Calculated properties

tetragonal KNa2PO4 (I-42m, No. 121); DFT-r2SCAN; formation energy per atom -2.38 eV/atom
LaTiTaO6 (P312); DD-r2SCANH with spin-orbit coupling; difference between the lowest direct and fundamental band gaps (E_dir − E_g) in DD-r2SCANH 0.17 eV
orthorhombic Li3AgS2 (lithium silver sulfide) (Ibam, No. 72); r2SCAN+rVV10; volume per atom 17.0 Å³ per atom
rhombohedral MgZr2CF4 (R-3m, No. 166); r2SCAN+rVV10; net spin moment 0.00 μB per atom
tetragonal ScCo2Ge2 (scandium cobalt germanide) (I4/mmm, No. 139); DFT-r2SCAN; width of the photon-energy range with indefinite permittivity 0.00 eV; chroma √(a*² + b*²) 5; L* value 71; a* value 4; b* (yellowness/blueness) -3; lowest principal plasma energy 3.10 eV
tetragonal Ca4CdO5 (calcium cadmium oxide) (P4/nmm, No. 129); DFT-r2SCAN; calculated Kane energy at the minimum direct band gap 0.15 eV
rhombohedral Mg3MoO6 (magnesium molybdenum oxide) (R3, No. 146), gap: HSE06, wavelength: 589, thickness: 500; an independent-particle absorption spectrum (r2SCAN, shifted to HSE06's gap); calculated absorption onset relative to the band gap 0.17 eV; polarization-dependent absorption edge shift 0.02 eV; absorption coefficient at 589 nm 0.00 per μm; maximum theoretical power conversion efficiency (PCE) of a solar absorber layer 500 nm thick 0.1 %; real refractive index (589 nm) 2.21; birefringence at 589 nm 0.036
cubic Na3SbO3 (I-43m, No. 217); r2SCAN, averaged at 300 K; average hole effective mass 6.62 mₑ
hexagonal LiRh6SiB3 (P-6m2, No. 187); DFT-r2SCAN; crystallographic density D_x 9.11 g/cm³; E_hull (compound itself excluded from the hull) 158 meV atom⁻¹; atomization energy per atom 5.64 eV/atom; DOS at the Fermi level 0.53 per eV per atom
CsLiHf2S5 (Cmcm); r2SCAN+rVV10; lowest zone-center optical phonon frequency 37 cm-1; wavenumber of the highest vibrational mode at the Brillouin zone center with TO–LO splitting 517 cm-1
hexagonal copper(II) sulphide; r2SCAN+rVV10; net spin moment 0.00 μB per atom
monoclinic Ta3O6N (Cc, No. 9); DFT-r2SCAN; net spin moment 0.00 μB per atom